1. ScZrSi<sub>4</sub> in F-43m: r²SCAN formation energy -0.24 eV per atom
2. AuPbAs in P3m1: SevenNet-l3i5 (machine-learned potential) bulk modulus 53 GPa